Calculated properties

* am-InGaZnO4, O atom (bonded to 2 In and 2 Ga; 3.22 Å from the defect) at interstitial H (charge -1; as H on metal; nearest metals Ga at 1.6 Å, In at 2.5 Å, In at 2.8 Å, In at 3.1 Å and Ga at 3.2 Å): LAK on r2SCAN geometries (remark: such values missed their lab check; a learned potential made the glass; usually not the lowest form at this charge) NQCC C_Q for ¹⁷O 3.50 MHz
* polycrystalline bcc W interconnect line with a 1 nm nonconducting liner, trench twice as deep as wide, 295 K, diffuse walls, no grain boundaries: r2SCAN + a Boltzmann-Landauer line model (remark: not checked against measurements; some of the line model's inputs missed their lab checks) line resistance per unit length at 12 nm trench width 481 Ω/μm
* amorphous indium-gallium oxide (2:1 In:Ga), O atom (of those within 4 Å) whose 1s level changes most at an O vacancy (charge 0): LAK ΔSCF on r2SCAN geometries (remark: not checked against measurements; a learned potential made the glass; some sites may ionize in a larger cell; some sites include a lasting rearrangement of the glass) O 1s BE shift vs. the defect-free film's O mean (average of 6 sites) 0.06 eV, shift in O 1s core-electron binding energy (ΔCEBE) from the O average of the film without defects, minimum of 6 sites -0.66 eV, highest O 1s core-level shift among 6 sites, relative to the mean O 1s binding energy of the defect-free film 0.87 eV, dispersion (1 s.d.) of oxygen 1s core-level shifts among 6 sites 0.58 eV
* wurtzite ZnO (P63mc), vacancy of O, charge +2, atom: Zn with 3 O at 1.89 to 1.90 Å, 2.4 Å from the defect: r2SCAN ΔSCF (remark: such values missed their lab check, which had only other elements) Zn 2p core-level shift relative to the perfect crystal 1.69 eV, initial-state term of ΔE_B(Zn 2p) (defective minus perfect crystal) 1.93 eV, screening contribution to the Zn 2p binding-energy shift with respect to the pristine crystal -0.24 eV
* Ru(0001) (clean), band of the umbrella of CH3 bonded to O (one mode per cell) at the reacting site before the step OMe* + H* → MeOH (earlier: MeOH dissociates at a bond to H), supercell cross-section 1.0 nm²: rev-vdW-DF2 (remark: such values missed their lab check in r2SCAN+rVV10) ω_harm 1397 cm-1
* monoclinic HfO2 (P21/c), interstitial H next to interstitial N, net spin 1 μB at charge +1 and 0 μB at charge 0, in a metastable form at charge +1: DD-r2SCAN (remark: one charge is never the lowest (negative U); such values missed their lab check) emission bandwidth at 0 K for electron capture by a center of charge +1 0.53 eV
* isolated neutral C–Sb atom pair, most stable electronic state found, E = 0 for the dissociated atoms: scalar-relativistic CCSD(T) (remark: not checked against measurements) energy relative to the separated atoms at R = 0.2 Å 5879.6 eV, energy relative to the separated atoms at R = 0.25 Å 3665.8 eV, energy relative to the separated atoms at R = 0.3 Å 2406.9 eV, energy relative to the separated atoms at R = 0.35 Å 1663.6 eV, energy relative to the separated atoms at R = 0.4 Å 1200.5 eV, energy relative to the separated atoms at R = 0.45 Å 887.5 eV
* antipolar orthorhombic (Pbca) ZrO2 with Lu on 18.8% of the cation sites and compensating vacancies on 4.69% of the O sites, stress-free, one quasi-random Zr26Lu6O61 cell: DFT-LDA (remark: not checked against measurements; a more distorted form of the stress-free antipolar phase is lower) smallest of the three pseudocubic lattice parameters 5.059 Å, intermediate-length cell edge in the pseudocubic setting 5.071 Å, largest pseudocubic lattice parameter 5.183 Å
* interstitial Sn impurity in hydrogenated silicon nitride dielectric (amorphous SiN:H, [H] = 20 at.%), total charge +1, E_F halfway between the band edges, sample mean over cells with the metal at each cell's lowest-energy site: HSE06 on r2SCAN geometries (remark: not checked against measurements; the glass is a bond-switching model; the guest binds to a flaw of the glass in some cells) solution energy relative to a free Sn atom -0.66 eV
* Mo(110) with half a monolayer of O adsorbed at three-fold hollows in a (2×1) pattern, N atom (in C9H17HfN2; bonded to 2 C and Hf) of reacted HfCp(NMe2)3 (split into C9H17HfN2 (on Mo and O) and C2H6N (on Mo)), adsorbed at an areal density of 0.89/nm²: PBEsol ΔSCF on r2SCAN+rVV10 geometries (remark: its lab check passed, but had no case like this; other products may be lower; the hole is probably overscreened in this small cell) E_B(N 1s) (E_F = 0, calibrated to one experimental line) 398.10 eV
* amorphous SiBCN network in which 8% of the atoms are hydrogen (simulation cell Si28B24N54C8H10), reaction Si-N + NH3 → Si-NH2 + H-N of one molecule with one Si-N bond, one typical site, r(Si–N) = 1.67 Å, CN of attacked Si = 3 N + 1 C, CN of leaving N = 3 Si, θ(Si–N–Si) = 124°, 140° from the reacting bond: r2SCAN+rVV10 (remark: the glass is a bond-switching model; other bonds change too; this glass's gap and easiest reactions may be those of defects; the attacked bond doesn't fully break) zero-point energy (ZPE) contribution to the transition state energy, referenced to the isolated molecule and the empty glass 0.07 eV, change in zero-point energy on reaction (from the free molecule and the empty glass) 0.18 eV
* α-Al2O3 (R-3c), Cu on Al's site, charge -2, Cu relaxed off the site, no free-carrier scattering, 1e20 defects/cm³, averaged over directions: PBEsol (partly with r2SCAN force constants) + T-matrix and Boltzmann transport (remark: the same calculation in r2SCAN missed its lab check on dopants that give free carriers; the defect's scattering is probably a little low; may not be converged in the phonon mesh) LTC at 300 K with the defect modelled solely by changes in interatomic force constants 28.4 W/(m·K)
* stepped 4H-SiC(0001) surface with bilayer steps, H-terminated except at the reaction site, reaction GeH4(g) → GeH3* + H* (dissociative adsorption; GeH3 goes to the C atom and H to the Si atom) at an atom of a step's edge and a top atom bonded to it (bare C and bare Si), periodic surface cell, 2.62 nm²: r2SCAN+rVV10 (remark: not checked against measurements) pre-reaction adsorption energy, negative when bound -0.50 eV, overall reaction energy, from the separated reactants to the product -2.46 eV, energy change from the separated reactants to the product, at the best site located -3.06 eV
* an isolated pair of neutral Sn and W atoms, lowest electronic state found, head-on collision, by centre-of-mass energy: scalar-relativistic ωB97M-V (remark: not checked against measurements; lacks spin-orbit coupling, which matters here) minimum internuclear distance at a collision energy of 1 eV 2.074 Å, minimum internuclear distance at a collision energy of 3 eV 1.967 Å, minimum internuclear distance at a collision energy of 10 eV 1.769 Å, minimum internuclear distance at a collision energy of 30 eV 1.532 Å, minimum internuclear distance at a collision energy of 100 eV 1.245 Å
* amorphous Si3N4 surface with 4.3 NH2 nm⁻² and 4.3 NH nm⁻², HfCl4 adsorbed on a full inhibitor layer of CF3COOH (bound by CF3COOH + NH2* → C2O2F3* + NH3; 3.4 per nm²), less one molecule per cell,, simulation cell cross-section 1.16 nm²: r2SCAN+rVV10 (remark: one patch of a glass that a learned potential made; the slab has a lower form) shortest chlorine–hydrogen distance, from the molecule to the surface 2.27 Å, shortest hafnium–nitrogen distance, from the molecule to the surface 2.55 Å, d(Hf_mol···O_inh), shortest 2.42 Å, height of the precursor Hf atom above the topmost heavy atom of the undisturbed layer -1.7 Å, net Bader charge of the adsorbed molecule -0.01 e
* dissociation of adsorbed Mo(NH2)F into adsorbed Mo(NH)F and H on Mo/N-terminated β-Mo2N(001): r2SCAN+rVV10//rev-vdW-DF2 (remark: the same calculation in rev-vdW-DF2 missed its lab check; the program warned about an electronic state) E_TS − E_IS, with the adsorbed reactant as initial state 1.14 eV
* isolated neutral Se–Bi atom pair, most stable electronic state found, E = 0 for the dissociated atoms: scalar-relativistic CCSD(T) (remark: not checked against measurements; lacks spin-orbit coupling, which matters here) energy relative to the separated atoms at R = 1.8 Å 5.899 eV, energy relative to the separated atoms at R = 2 Å 0.193 eV, energy relative to the separated atoms at R = 2.2 Å -2.057 eV
* α-cristobalite SiO2(101) with 4.9 single silanols per nm², reaction O-SiH(NMe2)2* + N2O → O-Si(NMe2)2(OH)* + N2 (oxidant's insertion; following O-H* + SiH(NMe2)3 → O-SiH(NMe2)2* + HNMe2; the grafted Si is bonded to one O of the surface), 1.63 nm² cell: HSE06-D3(BJ)//r2SCAN+rVV10 (remark: not checked against measurements) pre-reaction adsorption energy, negative when bound -0.31 eV, energy of the separated products relative to the separated reactants -4.09 eV, reaction energy for the lowest-energy site found, between separated reactants and separated products -4.28 eV, reaction energy excluding product desorption (separated reactants to adsorbed products) -4.25 eV, energy required to desorb the gaseous product 0.17 eV
* (2×1)-reconstructed Si(100) surface with each dimer atom capped by a single H, band of the C-C stretch of CH bonded to two C and Ru (mixed with the skeletal bend at Ru bonded to five C and three Si; the lower in wavenumber of 2 such; one mode per cell) at the reacting site after the step Si-H* + RuCp2 → Si-Ru(C5H5)* + CpH, supercell cross-section 1.2 nm²: DFT (PBEsol) (remark: not checked against measurements; the product may have lower forms; rough, from few k-points) sum of the two in-plane components of the infrared intensity per cell 2.1 km/mol
* reaction cyclo[C(CH3)CH2CH2CHCH]* → MeCpH* + H* on Rh(211), MeCpH: 1-methylcyclopentadiene: rev-vdW-DF2 (remark: not checked against measurements) reaction energy with each species adsorbed separately -0.48 eV
* clean Cu(111) vs. SiOCH modelled as methylated a-SiO2 with 2.8 Si-CH3/nm² and 1.4 OH/nm², initial uptake of RuO4 after the inhibitor butanethiol (100 Pa; a full layer wherever it stays), precursor partial pressure 10 Pa: transition-state theory on r2SCAN+rVV10 (no better than guessing on published processes) (remark: this method missed its lab check on sticking probabilities; first steps on ideal surfaces, not a film's selectivity; one patch of a glass that a learned potential made; the slab may have a lower form; this approach missed its lab check on selectivity; uptake on Cu(111) is rough; uptake on SiOCH may be too low) log10 uptake rate on Cu(111) minus log10 uptake rate on SiOCH at 150 °C 6.1, log10 uptake rate on Cu(111) minus log10 uptake rate on SiOCH at 250 °C 5.1
* gaseous Ti(NH2)(NMe2), name: amido(dimethylamido)titanium: ωB97M-V//ωB97X-D3(BJ) (remark: a structure keeps a stray imaginary mode; spin-contaminated) anion energy change on optimisation from the neutral molecule's geometry -0.09 eV
* In-Ga-Zn oxide (amorphous, 3:1:2 metal atomic ratio), O atom (of a hydroxyl; neighbours In at 2.32 Å (which has 6 O), In at 2.34 Å (6 O), In at 2.36 Å (6 O); H at 0.972 Å; 0.97 Å from the defect) at interstitial H (charge +1; as a hydroxyl; nearest metals In at 2.6 Å, In at 2.6 Å, In at 2.7 Å, In at 3.1 Å and In at 3.3 Å): HSE06 on r2SCAN geometries (remark: such values missed their lab check; a learned potential made the glass) NQCC C_Q for ¹⁷O -5.60 MHz, asymmetry parameter η of the electric field gradient tensor 0.48
* gaseous ZrI4, name: zirconium tetraiodide: B2GP-PLYP-D3(BJ)//ωB97X-D3(BJ) (remark: not checked against measurements) adiabatic ionization potential 9.21 eV, electron affinity E(optimized neutral) − E(optimized anion) 1.89 eV